First-principles data

Calculations on the loss of one H atom from adsorbed CH₃CH₂O to the Ru(0001) surface, leaving CH₃CHO* and H* with harmonic transition-state theory on optB88-vdW//rev-vdW-DF2 (remark: the same calculation in rev-vdW-DF2 missed its lab check on barriers) yield a log10 k_fwd (s⁻¹) at 200 °C of 5.5, a log10 k_fwd (s⁻¹) at 300 °C of 6.8, a log10 k_fwd (s⁻¹) at 400 °C of 7.7 and a log10(k_rev/s⁻¹) at 300 °C, per site at unit coverages of 6.8.

Calculations on SiI₃CH₃* → CH₃* + SiI₃* on Si-terminated Mo₃Si(110) with harmonic transition-state theory on optB88-vdW//rev-vdW-DF2 (remark: the same calculation in rev-vdW-DF2 missed its lab check on barriers) yield a log10 k_fwd (s⁻¹) at 200 °C of -4.0, a log10 k_fwd (s⁻¹) at 300 °C of -1.0, a log10 k_fwd (s⁻¹) at 400 °C of 1.1, a log10(k_rev/s⁻¹) at 300 °C, per site at unit coverages of -2.6 and a log10 of the reactive sticking coefficient at 300 °C of -0.2.

With harmonic transition-state theory on RPBE//rev-vdW-DF2, we obtain for the reaction SiF3* → SiF2* + F* on Si-terminated tetragonal MoSi2(112) a log10 k_fwd (s⁻¹) at 200 °C of 5.5, a log10 k_fwd (s⁻¹) at 300 °C of 6.7, a log10 k_fwd (s⁻¹) at 400 °C of 7.5 and a log10(k_rev/s⁻¹) at 300 °C, per site at unit coverages of 8.6.

With harmonic transition-state theory on RPBE//rev-vdW-DF2, we obtain for COH* dissociation into OH* and C* on Ir(111) a log10 k_fwd (s⁻¹) at 200 °C of -6.3, a log10 k_fwd (s⁻¹) at 300 °C of -3.0, a log10 k_fwd (s⁻¹) at 400 °C of -0.7 and a log10(k_rev/s⁻¹) at 300 °C, per site at unit coverages of 6.2.

With harmonic transition-state theory on optB88-vdW//rev-vdW-DF2, we obtain for the loss of one H atom from adsorbed CH₂NC(CH₃)NC to the Co(0001) surface, leaving CHNC(CH₃)NC* and H* (remark: the same calculation in rev-vdW-DF2 missed its lab check on barriers) a log10 k_fwd (s⁻¹) at 200 °C of 9.7, a log10 k_fwd (s⁻¹) at 300 °C of 10.3, a log10 k_fwd (s⁻¹) at 400 °C of 10.8 and a log10(k_rev/s⁻¹) at 300 °C, per site at unit coverages of 7.7.

Calculations on the conversion of adsorbed Al(C₂H₅)₃ and adsorbed CuI into adsorbed Al(C₂H₅)₃I and adsorbed Cu on Al-terminated θ-CuAl₂(001) with harmonic transition-state theory on r2SCAN+rVV10//rev-vdW-DF2 (remark: the same calculation in rev-vdW-DF2 missed its lab check on barriers; the surface itself rearranges; further bonds break past the saddle) yield a common logarithm of the rate constant of the forward reaction in s⁻¹ per site, at 200 °C and unit coverages of 7.6, a common logarithm of the rate constant of the forward reaction in s⁻¹ per site, at 300 °C and unit coverages of 8.3, a common logarithm of the rate constant of the forward reaction in s⁻¹ per site, at 400 °C and unit coverages of 8.8 and a log10(k_rev/s⁻¹) at 300 °C, per site at unit coverages of 11.2.

Calculations on the dissociation AlCl* → Al* + Cl* on Al/Ni-terminated NiAl(110) with harmonic transition-state theory on RPBE//rev-vdW-DF2 (remark: the saddle has no imaginary mode on a rigid slab) yield a log10 k_fwd (s⁻¹) at 200 °C of -3.2, a log10 k_fwd (s⁻¹) at 300 °C of -0.5, a log10 k_fwd (s⁻¹) at 400 °C of 1.4, a log10(k_rev/s⁻¹) at 300 °C, per site at unit coverages of 12.1 and a log10 of the reactive sticking coefficient at 300 °C of -0.1.

With harmonic transition-state theory on r2SCAN+rVV10//rev-vdW-DF2, we obtain for the loss of one Cl atom from adsorbed BCl₂ to the Ni(111) surface, leaving BCl* and Cl* (remark: the same calculation in rev-vdW-DF2 missed its lab check on barriers) a log10 k_fwd (s⁻¹) at 200 °C of 10.7, a log10 k_fwd (s⁻¹) at 300 °C of 11.0, a log10 k_fwd (s⁻¹) at 400 °C of 11.1 and a log10(k_rev/s⁻¹) at 300 °C, per site at unit coverages of 2.8.

With harmonic transition-state theory on optB88-vdW//rev-vdW-DF2, we obtain for the TiCl₄* + AlI₂* → AlClI₂* + TiCl₃* step on the (110) surface of Al₃Ti with Al termination (remark: the same calculation in rev-vdW-DF2 missed its lab check on barriers; the saddle has no imaginary mode on a rigid slab; the program warned about an electronic state) a common logarithm of the rate constant of the forward reaction in s⁻¹ per site, at 200 °C and unit coverages of 8.2, a common logarithm of the rate constant of the forward reaction in s⁻¹ per site, at 300 °C and unit coverages of 9.0, a common logarithm of the rate constant of the forward reaction in s⁻¹ per site, at 400 °C and unit coverages of 9.6 and a log10(k_rev/s⁻¹) at 300 °C, per site at unit coverages of 10.8.

With harmonic transition-state theory on optB88-vdW//rev-vdW-DF2, we obtain for the reaction C2H4* → 2 CH2* on Si-terminated C54-TiSi2(111) (remark: the same calculation in rev-vdW-DF2 missed its lab check on barriers) a log10 k_fwd (s⁻¹) at 200 °C of 1.2, a log10 k_fwd (s⁻¹) at 300 °C of 3.3, a log10 k_fwd (s⁻¹) at 400 °C of 4.9, a log10(k_rev/s⁻¹) at 300 °C, per site at unit coverages of 4.9 and a log10 of the reactive sticking coefficient at 300 °C of -7.3.

With harmonic transition-state theory on rev-vdW-DF2, we obtain for the loss of one F atom from adsorbed SiHF₂ to the Rh(111) surface, leaving SiHF* and F* (remark: this method missed its lab check on barriers) a log10 k_fwd (s⁻¹) at 200 °C of -0.2, a log10 k_fwd (s⁻¹) at 300 °C of 2.0, a log10 k_fwd (s⁻¹) at 400 °C of 3.6 and a log10(k_rev/s⁻¹) at 300 °C, per site at unit coverages of 10.1.

Calculations on the reaction Ti(NH2)Cl2* → TiCl2* + NH2* on N/Ti-terminated TiN(100) with harmonic transition-state theory on r2SCAN+rVV10//rev-vdW-DF2 (remark: the same calculation in rev-vdW-DF2 missed its lab check on barriers) yield a log10 k_fwd (s⁻¹) at 200 °C of -0.5, a log10 k_fwd (s⁻¹) at 300 °C of 1.8, a log10 k_fwd (s⁻¹) at 400 °C of 3.4 and a log10(k_rev/s⁻¹) at 300 °C, per site at unit coverages of 10.3.

Calculations on the decomposition of adsorbed SiCl₂N(C(CH₃)(NCH₃))(CH₃) to adsorbed Me-amd and SiCl₂ on Ni-terminated δ-phase Ni₂Si(100) (lattice parameters b < a < c) (Me-amd: N,N'-dimethylacetamidinate) with harmonic transition-state theory on optB88-vdW//rev-vdW-DF2 (remark: the same calculation in rev-vdW-DF2 missed its lab check on barriers) yield a log10 k_fwd (s⁻¹) at 200 °C of 8.0, a log10 k_fwd (s⁻¹) at 300 °C of 8.7, a log10 k_fwd (s⁻¹) at 400 °C of 9.3 and a log10(k_rev/s⁻¹) at 300 °C, per site at unit coverages of 10.5.

With harmonic transition-state theory on RPBE//rev-vdW-DF2, we obtain for the loss of one I atom from adsorbed Al(CH₃)I₂ to the Cu(111) surface, leaving Al(CH₃)I* and I* a log10 k_fwd (s⁻¹) at 200 °C of 12.0, a log10 k_fwd (s⁻¹) at 300 °C of 12.0, a log10 k_fwd (s⁻¹) at 400 °C of 12.1 and a log10 of the reactive sticking coefficient at 300 °C of 0.0.

With harmonic transition-state theory on RPBE//rev-vdW-DF2, we obtain for the surface reaction HI* + O* → OH* + I* on the Mo(321) surface a common logarithm of the rate constant of the forward reaction in s⁻¹ per site, at 200 °C and unit coverages of 11.9, a common logarithm of the rate constant of the forward reaction in s⁻¹ per site, at 300 °C and unit coverages of 12.0, a common logarithm of the rate constant of the forward reaction in s⁻¹ per site, at 400 °C and unit coverages of 12.1 and a log10(k_rev/s⁻¹) at 300 °C, per site at unit coverages of -2.7.

With harmonic transition-state theory on RPBE//rev-vdW-DF2, we obtain for bond scission in adsorbed Si₃H₈ yielding SiH₃SiH₂SiH₂* + H* on the Ni/Si termination of NiSi(010) (Miller indices for b < a < c) (remark: an adsorbate has partly split; the barrier may be too low, as DFT didn't follow the whole path) a log10 k_fwd (s⁻¹) at 200 °C of 11.1, a log10 k_fwd (s⁻¹) at 300 °C of 11.6 and a log10 k_fwd (s⁻¹) at 400 °C of 11.9.

With harmonic transition-state theory on r2SCAN+rVV10//rev-vdW-DF2, we obtain for the splitting of adsorbed TaI₃ into adsorbed TaI₂ and one iodine adatom on the nitrogen-terminated (101̄1) plane of epsilon-phase TaN (remark: the same calculation in rev-vdW-DF2 missed its lab check on barriers) a log10 k_fwd (s⁻¹) at 200 °C of 11.9, a log10 k_fwd (s⁻¹) at 300 °C of 12.0, a log10 k_fwd (s⁻¹) at 400 °C of 12.0 and a log10(k_rev/s⁻¹) at 300 °C, per site at unit coverages of 10.5.

With harmonic transition-state theory on rev-vdW-DF2, we obtain for the reaction Ni(iPr-amd)2* → Ni(iPr-amd)* + iPr-amd* on Si-terminated NiSi2(111) (iPr-amd: N,N'-diisopropylacetamidinate) (remark: this method missed its lab check on barriers; the path may rise further; only an estimate, as no saddle converged) a log10 k_fwd (s⁻¹) at 200 °C of -5.6, a log10 k_fwd (s⁻¹) at 300 °C of -2.3, a log10 k_fwd (s⁻¹) at 400 °C of 0.0, a log10(k_rev/s⁻¹) at 300 °C, per site at unit coverages of -19.1 and a log10 of the reactive sticking coefficient at 300 °C of 0.0.

Calculations on the reaction CH3CH* → CH3C* + H* on Si-terminated NbSi2(10-12) with harmonic transition-state theory on r2SCAN+rVV10//rev-vdW-DF2 (remark: the same calculation in rev-vdW-DF2 missed its lab check on barriers) yield a log10 k_fwd (s⁻¹) at 200 °C of 8.2, a log10 k_fwd (s⁻¹) at 300 °C of 9.1, a log10 k_fwd (s⁻¹) at 400 °C of 9.7 and a log10(k_rev/s⁻¹) at 300 °C, per site at unit coverages of 6.3.

With harmonic transition-state theory on r2SCAN+rVV10//rev-vdW-DF2, we obtain for SiClI₃* dissociation to SiI₃* + Cl* on Si-terminated RhSi(011), a MnP-type structure indexed with b < a < c (remark: the same calculation in rev-vdW-DF2 missed its lab check on barriers; the path may rise further; only an estimate, as no saddle converged; a reactant or product has no intact minimum) a log10 k_fwd (s⁻¹) at 200 °C of 10.8, a log10 k_fwd (s⁻¹) at 300 °C of 11.1, a log10 k_fwd (s⁻¹) at 400 °C of 11.3 and a log10 of the reactive sticking coefficient at 300 °C of 0.0.

Calculations on the bond-breaking step that turns adsorbed CH₂OH into adsorbed CHOH plus hydrogen adatom on Al/Ir-terminated IrAl(110) with harmonic transition-state theory on RPBE//rev-vdW-DF2 yield a log10 k_fwd (s⁻¹) at 200 °C of 6.7, a log10 k_fwd (s⁻¹) at 300 °C of 7.8, a log10 k_fwd (s⁻¹) at 400 °C of 8.5 and a log10(k_rev/s⁻¹) at 300 °C, per site at unit coverages of 2.7.

Calculations on the formation of SiN(C(CH₃)(NCH(CH₃)₂))(CH(CH₃)₂)* and Cl* from SiClN(C(CH₃)(NCH(CH₃)₂))(CH(CH₃)₂)* on the CoSi₂(111) surface terminated by Si atoms with harmonic transition-state theory on RPBE//rev-vdW-DF2 (remark: the saddle is mainly another motion than the bond's breaking) yield a log10 k_fwd (s⁻¹) at 200 °C of 4.4, a log10 k_fwd (s⁻¹) at 300 °C of 5.8, a log10 k_fwd (s⁻¹) at 400 °C of 6.8 and a log10(k_rev/s⁻¹) at 300 °C, per site at unit coverages of 1.6.

Calculations on the loss of one I atom from adsorbed WI₃ to the W(110) surface, leaving WI₂* and I* with harmonic transition-state theory on rev-vdW-DF2 (remark: this method missed its lab check on barriers; a bond is so stretched that an adsorbate may be little more than its pieces) yield a log10 k_fwd (s⁻¹) at 200 °C of 9.6, a log10 k_fwd (s⁻¹) at 300 °C of 10.0, a log10 k_fwd (s⁻¹) at 400 °C of 10.4 and a log10(k_rev/s⁻¹) at 300 °C, per site at unit coverages of 6.2.

Calculations on the reaction SiN(CH3)2* → N(CH3)2* + Si* on Si-terminated HfSi(210) (axes b < c < a) with harmonic transition-state theory on optB88-vdW//rev-vdW-DF2 (remark: the same calculation in rev-vdW-DF2 missed its lab check on barriers) yield a log10 k_fwd (s⁻¹) at 200 °C of 5.1, a log10 k_fwd (s⁻¹) at 300 °C of 6.6, a log10 k_fwd (s⁻¹) at 400 °C of 7.7 and a log10(k_rev/s⁻¹) at 300 °C, per site at unit coverages of 7.8.